## gaseous AsMe2(NHMe), name: dimethyl(methylamino)arsine
G0W0@ωB97X-D3(BJ)//ωB97X-D3(BJ) results
remark: not checked against measurements
binding energy of occupied level 10 (counted from the highest, with levels of like energy grouped): 21.7 eV
binding energy of occupied level 11 (counted from the highest, with levels of like energy grouped): 22.1 eV
binding energy of occupied level 12 (counted from the highest, with levels of like energy grouped): 23.2 eV
binding energy of occupied level 13 (counted from the highest, with levels of like energy grouped): 27.1 eV